First-principles data

* bare Rh(111) slab, surface Rh atom (bonded to 2 H and 9 Rh; level with the adsorbate-free surface's top heavy atom) beside reacted H2 (split into 2 × H (on Rh)), adsorbed at a surface density of 1.01 × 10¹⁴ per cm²: r2SCAN ΔSCF on r2SCAN+rVV10 geometries (remark: other products may be lower) Rh 3d5/2 BE (vs. EF, one-point calibration to experiment) 306.84 eV, Rh 3d5/2 CLS relative to the substrate component -0.38 eV, Rh 3d5/2 initial-state shift vs. the substrate line -0.45 eV, core-hole screening contribution to the Rh 3d5/2 BE shift relative to the substrate signal 0.07 eV